Task: estimate the r²SCAN result for LaLuF$_{6}$ (P2$_{1}$/m).
Answer: ΔH$_{f}$ -4.43 eV atom⁻¹

Task: estimate the PBE result for CrMnGeC (P63mc).
Answer: ΔH$_{f}$ -0.07 eV atom⁻¹